gas-phase reaction NiCl2 + H2 → NiHCl + HCl by CCSD(T)//PBE0-D3(BJ) (remark: not checked against measurements; the program warned about an electronic state; a large T1 diagnostic) => enthalpy of reaction at 298 K 138.3 kJ mol⁻¹
the reaction H2O2* → OOH* + H* on Mo(110) precovered with 10.7 O per nm², 1.12 nm² cell by rev-vdW-DF2 (remark: this method missed its lab check on clean surfaces' barriers; the layer has a lower arrangement that the search missed; only an estimate, as no saddle converged; the clean surface's value is doubtful) => transition-state energy relative to that on the clean surface, both referenced to the gas phase 0.78 eV